Computed values

Compound	Space group	Method	Result
L12 LuAl3	Pm-3m	PBEsol, fully quasi-harmonic	mean linear thermal expansion at 300 K in the full quasi-harmonic approximation by PBEsol 14.6 10⁻⁶/K
rock-salt PaAs	-	r2SCAN+rVV10	formation energy -1.2 eV/atom
SmPtSi (samarium platinum silicide)	I41md	r²SCAN	spin polarisation of the current, negative for the minority spin 0.0 %; lowest plasma frequency of any direction 3.62 eV; highest plasma frequency of any direction 4.02 eV; resistivity times mean free path 15.3 10⁻¹⁶ Ω m²; resistivity times mean free path, along the best axis 13.8 10⁻¹⁶ Ω m²; resistivity times mean free path, along the worst axis 19.6 10⁻¹⁶ Ω m²
RbLaSe2 (rubidium lanthanum selenide)	R-3m	r2SCAN+rVV10	formation energy -2.1 eV/atom